(100)-oriented monoclinic KB5O7(OH)2·H2O surface (P21/c), top layer H, then O2H; r2SCAN+rVV10; Δz of surface H (positive away from the slab center) -0.16 Å
cubic Zr3V3C (Fd-3m), neutral C-site vacancy (v(C)), C-rich; DFT-r2SCAN; formation energy before geometry optimization 2.07 eV; change in total magnetic moment 0.8 Bohr magnetons
cubic MgHg3Te4 (P-43m), native Hg interstitial (Hg(i)); DFT-HSE06 (remark: further charges may be stable); (2+/+) level relative to the valence band maximum 0.75 eV; (2+/+) level's depth below the conduction band minimum 0.01 eV; (+/0) level relative to the valence band maximum 0.77 eV; (+/0) level's depth below the conduction band minimum 0.00 eV
chalcopyrite-type zinc tin antimonide, native Sn interstitial (Sn(i)); r2SCAN+rVV10 with HSE06 band edges (remark: further charges may be stable); (2+/0) level relative to the valence band maximum 0.41 eV; (2+/0) level's depth below the conduction band minimum 0.16 eV
(100)-oriented orthorhombic BaVOF4 surface (Fdd2), top layer OF (out of OF3), then 2 F (out of OF3) and Ba2V2F2; r2SCAN+U; specific surface energy 0.32 J m⁻²
(010)-oriented orthorhombic BiIn2IrO8 surface (Cmmm), top layer 2 O, then BiIn2IrO4; DFT-r2SCAN; computed surface gap 0.49 eV
orthorhombic Ba3Al2Sn2 (Immm), neutral Sn-site vacancy (V(Sn)), Sn-rich; DFT-r2SCAN; E_f 2.93 eV
monoclinic MgAlO(PO4) (P21/c), (100) surface, top layer Mg, then O, from the bulk band edges; DFT-HSE06; electron affinity 2.64 eV